First-principles data

orthorhombic BaAuSn [#44] by r2SCAN+rVV10 -> enthalpy of formation -0.81 eV per atom
K3BAs2 [C2/c] by rev-vdW-DF2 -> theoretical density 2.52 g cm⁻³, E_hull (compound itself excluded from the hull) 8 meV atom⁻¹ [experimental value: density = 2.464 g/cm³ (monoclinic, calculated from X-ray cell)]